First-principles data

When HfSnTe₂Se₂ (#5) (-0.75% uniaxial strain along [100]) is calculated with GLLB-SC, the mean electron effective mass is 0.52 electron masses.
We ran PBE on Sc₄In₃N₇ (#166) (R-3m order with 14% unlike pairs) and found that its mean electron effective mass is 0.37 electron masses.
When Na2TaNbO6 (R3) is calculated with TPSS, the mean electron effective mass is 0.73 electron masses.
We ran PBE on SrMgOS (#160) (at 8 GPa) and found that its mean electron effective mass is 0.34 electron masses.
We ran SCAN on HfWO5 (C2) (+3.6% biaxial strain in the (100) plane, other dimensions held) and found that its mean electron effective mass is 2.23 electron masses.
When an ultrathin sheet of MoSSe (+2% biaxial strain in its plane) is calculated with PBEsol, the mean electron effective mass is 0.44 electron masses.
We ran GLLB-SC on 3R-CuRhO₂ and found that its mean electron effective mass is 0.57 electron masses.
We ran BLYP on RbLiGe₂Cl₆ (#123) (at 3 GPa) and found that its mean electron effective mass is 0.12 electron masses.
When KNaZn2F6 (Fm-3m) (+3% uniaxial strain along [001]) is calculated with LDA, the mean electron effective mass is 0.44 electron masses.
When Si₂GeO₆ (#21) (at 20 GPa) is calculated with PBE, the mean electron effective mass is 0.53 electron masses.
We ran PBE on Ba2AgInO4 (P4/mmm) and found that its mean electron effective mass is 0.26 electron masses.
We ran rSCAN on cubic SrHfO₃ (at 3 GPa) and found that its mean electron effective mass is 0.47 electron masses.
When an ultrathin sheet of ordered MoS₁.₅Se₀.₅ is calculated with LDA, the mean electron effective mass is 0.53 electron masses.
When an ultrathin sheet of GeS₂ is calculated with revPBE+D3(BJ), the mean electron effective mass is 0.31 electron masses.
We ran PBEsol on HfO₂ (#29) and found that its mean electron effective mass is 1.85 electron masses.
We ran MS2 on ScPb₂NbO₆ (#38) (-0.5% biaxial strain in the (001) plane) (remark: doubtful) and found that its mean electron effective mass is 0.35 electron masses.
When a sheet of WMo3SSe7 (+2% biaxial strain in its plane) is calculated with GFN1-xTB (tight binding), the mean electron effective mass is 0.55 electron masses.
We ran PBE on Zn₃SSeTe (#156) (+1.5% biaxial strain in the (0001) plane) and found that its mean electron effective mass is 0.09 electron masses.
When CdSnO₂ (#129) (at 1 GPa) is calculated with GLLB-SC, the mean electron effective mass is 0.52 electron masses.
When GeHf5N8 (I-4) is calculated with PBE, the mean electron effective mass is 0.67 electron masses.
We ran LDA on an ultrathin sheet of GeTe (remark: doubtful) and found that its mean electron effective mass is 0.11 electron masses.
We ran rSCAN on Cu₂ScAlO₄ (#164) and found that its mean electron effective mass is 0.63 electron masses.
We ran LDA on Y₄InN₅ (#71) (on the lattice of Sc4InN5) (remark: doubtful: the gap is so narrow that the bands may be inverted) and found that its mean electron effective mass is 0.18 electron masses.
We ran PBEsol on Sn₃GeSi₂N₈ (#6) (at 4 GPa) and found that its mean electron effective mass is 0.26 electron masses.